Simulation summary

GdAl4 in Imma was studied in DFT-r2SCAN, where its density equals 4.63 g/cm³, its energy above competing phases equals 11 meV/atom, its cohesive energy equals 4.03 eV/atom and its states at Fermi level equals 0.23 per eV per atom. When GdAl4 (phase not stated) is measured, the density is 4.568 g/cm³ (X-ray density). Within DFT (LDA), ZrNb$_5$C$_4$ in C2/m is found to have an energy of formation of -0.6 eV/atom. Within DFT-HSE06, K$_2$CaPbO$_4$ in P2/m is found to have a theoretical band gap of 2.6 eV. Lu$_3$AlO$_6$ in R$\bar{3}$ was studied in r2SCAN+rVV10, where its net moment equals 0.0 μB/atom. Within DFT-r2SCAN, SrAgP in P6$_3$/mmc is found to have a shear modulus of 39 GPa and a Young's modulus of 98 GPa. Sr$_{16}$Nb$_7$SbO$_{24}$N$_8$ in Amm2 was studied in DFT-r2SCAN, where its volume equals 15 Å³/atom. LuIr$_7$ in Fm$\bar{3}$m was studied in DFT-r2SCAN, where its shear modulus equals 191 GPa and its Young's modulus equals 475 GPa. A (111) slab of YNiBN in P4/nmm (no spin) was studied in r2SCAN+rVV10, where its surface energy equals 1.8 J/m2.